amorphous InGaZnO$_4$ generated with a cooling rate of 270 K/ps, O atom (bonded to 1 Ga and 3 Zn at 1.97 to 2.03 Å), quenched sample no. 3, free of defects; DFT (r2SCAN) (remark: such values missed their lab check; a learned potential made the glass); nuclear quadrupole coupling constant C_Q of ¹⁷O -3.01 MHz; EFG tensor asymmetry 0.47